We ran rev-vdW-DF2 on a bilayer of WSSe (Se-W-S from the bottom) on WSSe (S-W-Se from the bottom) midway between AbA BcB and AbA CaC stacking (sites lettered from the bottom, anions in capitals, doped by two symmetric gates, carriers at 300 K, atoms held fixed) (remark: not checked against measurements) and found that its electronic free energy relative to AbA BcB stacking with 3×10¹³ electrons per cm² is 14.14 meV per unit cell. We ran rev-vdW-DF2 with spin-orbit coupling on a parallel bilayer of WSe2 midway between AbA BcB and AbA CaC stacking (sites lettered from the bottom, anions in capitals, doped by two symmetric gates, carriers at 300 K, atoms held fixed) (remark: not checked against measurements) and found that its electronic free energy relative to AbA BcB stacking with 3×10¹³ electrons per cm² is 16.31 meV per unit cell. When a parallel bilayer of H-MoTe2 midway between AbA BcB and AbA CaC stacking (sites lettered from the bottom, anions in capitals, doped by two symmetric gates, carriers at 300 K, atoms held fixed) is calculated with rev-vdW-DF2 with spin-orbit coupling (remark: not checked against measurements), the electronic free energy relative to AbA BcB stacking with 3×10¹³ electrons per cm² is 22.40 meV per unit cell.